DFT-PBE gives SiGe (Pm) (+1% biaxial strain in the (001) plane) an average volume per atom of 22.4 Å³ per atom.